First-principles data

At the PBEsol level, γ-GeSi2N4 shows a magnetic moment per atom of 0.00 Bohr magnetons per atom.
According to HSE06, O4 Sm2 in C2/m (remark: 4f levels left out) has a computed energy gap of 5.40 eV.
According to r2SCAN, GeO2 (germanium dioxide) in Pbcn has a ΔH_f of -1.80 eV/atom. Experimentally, GeO2 (phase not stated) has a formation enthalpy of -539.2 kJ/mol.
According to Boltzmann equation in r2SCAN, rutile hafnium oxide in P42/mnm (temperature: 300) has a κ_l,avg (300 K, phonon BTE, r2SCAN) of 26.46 W/m·K, a lattice thermal conductivity along the least conductive direction at room temperature (r2SCAN) of 22.4 W/m·K, a lattice thermal conductivity anisotropy ratio κ_max/κ_min at room temperature (BTE, r2SCAN) of 1.54, an average frequency-normalised phonon linewidth at room temperature (Boltzmann transport, r2SCAN) of 1.43 % and a coherence fraction κ_C/(κ_P + κ_C) at room temperature from r2SCAN BTE calculations of 0.80 %. When HfO2 (phase not stated) is measured, the thermal conductivity is 1.14 W/(m K) (298 to 698 K).
According to HSE06, Ba2 P4 Si1 in I-42d has a N_v*K* (electrons, HSE06) of 2.6, a HSE06 conduction-band effective mass in the light-mass direction of 0.39 m_e, a HSE06 electron effective mass along the heaviest direction of 1.57 m_e, a smallest HSE06 direct gap between the first and second conduction bands near the band edge of 0.40 eV, an assured HSE06 conduction-band complexity factor of 2.6 and an assured conduction-band density of states effective mass at the HSE06 level of 1.47 m_e.
According to Boltzmann equation in PET-MAD, on a structure that the potential relaxed and DFT didn't, sodium magnesium arsenide (NaMgAs) in P4/nmm (temperature: 300) has a MLIP-BTE fraction of phonon thermal conductivity arising from intermode tunneling at room temperature of 6.02 %, a four-phonon scattering fraction for heat-carrying phonons at room temperature (BTE, MLIP) of 18.3 %, a Λ at κ_cum/κ_L = 0.5 (MLP-based phonon BTE, 300 K) of 10.3 nm, a MLIP lattice thermal conductivity in the a direction at room temperature from the phonon BTE of 2.87 W/m·K, a lattice thermal conductivity along the b axis at room temperature from the Boltzmann transport equation with a machine-learning potential of 2.87 W/m·K and a lattice thermal conductivity along [001] at room temperature obtained by solving the BTE with MLIP force constants of 1.40 W/m·K.
According to Boltzmann equation in r2SCAN+rVV10, MgPo (magnesium polonide) in P63/mmc (temperature: 300) has a κ_l,avg (300 K, phonon BTE, r2SCAN) of 1.59 W/m·K, a worst-direction phonon thermal conductivity k_ph at room temperature (Boltzmann transport, r2SCAN) of 1.49 W/m·K, a lattice thermal conductivity anisotropy ratio κ_max/κ_min at room temperature (BTE, r2SCAN) of 1.20, an average frequency-normalised phonon linewidth at room temperature (Boltzmann transport, r2SCAN) of 7.74 % and a coherence fraction κ_C/(κ_P + κ_C) at room temperature from r2SCAN BTE calculations of 10.98 %.
According to r2SCAN, the (130) face of sodium zinc tin arsenide (NaZnSnAs) in P212121 has a surface energy γ of 0.50 J/m^2.
According to G0W0@r2SCAN, Al1 Ge1 O3 in P-3 has a hole complexity factor (G0W0) of 1.7, a G₀W₀ quasiparticle hole mass in the direction of smallest mass of 0.54 m_e, a hole mass m_h at the G_0W_0 level (max. over directions) of 4.54 m_e, an assured hole complexity factor (G0W0) of 1.7 and an assured G0W0 hole DOS effective mass of 1.91 m_e.
At the HSE06 level, LuHO (lutetium oxyhydride) in F-43m shows a HSE06 Raman shift of the most intense line above 50 cm⁻¹ of 1125 1/cm, a HSE06-calculated scattering efficiency S of the strongest Raman band above 50 cm⁻¹ of 110.0 10⁻⁹ per cm and steradian, a sum of HSE06 scattering efficiencies of all Raman peaks above 50 cm⁻¹ excluding longitudinal optical phonons of 166.2 10⁻⁹ per cm and steradian, an area of the most intense Raman band as a percentage of the total spectral area (HSE06) of 66 % and a highest zone-centre vibrational wavenumber from HSE06, excluding the LO shift of 1125 1/cm.
According to r2SCAN+rVV10, SnAs in R3m has a ρ of 5.56 g/cm^3, an atomisation energy per atom of 3.33 eV/atom and a Fermi-level density of states of 0.044 per eV per atom.
According to r2SCAN, the (11-20) face of cesium tantalum oxide (Cs3TaO4) in P63mc (remark: perhaps lowered by a distortion) has a surface energy γ of 0.15 J/m^2.
According to Boltzmann equation in PET-MAD, on a structure that the potential relaxed and DFT didn't, apatite-type Pb3Y2Si3O12 (temperature: 300) has a MLIP-BTE average phonon linewidth normalized by frequency at room temperature of 18.57 %.
At the r2SCAN level, As4 Fe2 Ir1 Ni1 Ta1 Ti3 in P2221 shows a magnetic moment per atom of 0.00 Bohr magnetons per atom.
At the r2SCAN level, NiSn3 in P63/m shows a bulk modulus B of 65 GPa.
At the HSE06 level, Ir2S3 (iridium(III) sulfide) in Pbcn shows a computed direct band gap of 1.82 eV and a computed E_g (with SOC) of 1.70 eV.
According to r2SCAN, the (11-20) surface of TlPbZrTaO6 in R3m has a surface energy γ of 0.92 J/m^2.
According to HSE06, zinc tin oxide (Zn3Sn4O7) in Cmc21 has a ΔH_f of -1.34 eV/atom.
At the r2SCAN level, As3 Cd3 Ga2 In1 S3 in Pmm2 shows a rigidity modulus of 26 GPa and a modulus of elasticity in tension of 69 GPa.
At the r2SCAN+U level, aluminum chromium oxide (Al3CrO6) in R3 shows a rigidity modulus of 152 GPa and a modulus of elasticity in tension of 379 GPa.
At the r2SCAN+rVV10 level, the (011) face of copper beryllium aluminum telluride (CuBe3AlTe5) in P1 shows a surface energy γ of 0.62 J/m^2.
At the r2SCAN level, Ba2 K1 Nb2 O12 Pb1 Ti2 in P-4m2 shows a ΔH_f of -2.98 eV/atom.
At the Boltzmann transport with scattering in proportion to the density of states (r2SCAN's bands fitted to HSE06's, with spin-orbit coupling) level, Ge1 Sb1 Sc1 Te4 in Pnma (temperature: 900, bands: hse06) shows an undoped Seebeck coefficient at 900 K (scattering rate proportional to the DOS) of 192 μV K⁻¹.
At the Boltzmann equation in PET-MAD, on a structure that the potential relaxed and DFT didn't level, potassium barium antimonide (KBaSb) in P63/mmc (temperature: 300) shows a Tr(κ_L)/3 at room temperature (BTE, ML interatomic potential) of 0.98 W/m·K, a MLIP-BTE lattice thermal conductivity κ_L in the best-conducting direction at room temperature of 1.08 W/m·K, a MLIP-BTE phonon thermal conductivity at room temperature, minimised over all directions of 0.92 W/m·K, a ratio of maximum to minimum directional lattice thermal conductivity at room temperature from the Boltzmann transport equation with a machine learning interatomic potential of 1.18, a direction-averaged LTC in the isotopically pure limit at room temperature (MLP-based phonon BTE) of 0.98 W/m·K and a MLIP-BTE average phonon linewidth normalized by frequency at room temperature of 3.60 %.
At the r2SCAN level, Cu2 Rb1 Sb1 Se4 in P3121 shows a magnetic moment per atom of 0.00 Bohr magnetons per atom.
At the r2SCAN level, TaMnRu2 intermetallic in Fm-3m shows a ρ of 12.27 g/cm^3, an E_hull (compound itself excluded from the hull) of -46 meV atom⁻¹ and a Fermi-level density of states of 0.79 per eV per atom.
According to r2SCAN, CuAl3SiAs4Se in P1 has a magnetic moment per atom of 0.00 Bohr magnetons per atom.
At the r2SCAN level, platinum tungsten oxide (Pt2WO4) in C2/c shows a rigidity modulus of 67 GPa and a modulus of elasticity in tension of 173 GPa.
At the linear response in r2SCAN level, Zr4Nb4Ni intermetallic in Cmcm (spin-orbit: if heavy) shows a λ of 1.03.
At the r2SCAN+rVV10 with the gap of HSE06, with independent particles level, rhenium gallium germanide (ReGaGe) in P4/nmm shows a film k at 193 nm of 3.35, a film refractive index at 193 nm of 2.95 and a thickness for OD 3 at 193 nm of 29 nm.
At the r2SCAN level, Ga1 La1 O6 Te1 in P312 shows a ρ of 5.96 g/cm^3, an E_hull (compound itself excluded from the hull) of -32 meV atom⁻¹ and an atomisation energy per atom of 5.14 eV/atom.
At the r2SCAN level, LiIr2Ga2Sn intermetallic in P63/mmc shows a rigidity modulus of 34 GPa and a modulus of elasticity in tension of 94 GPa.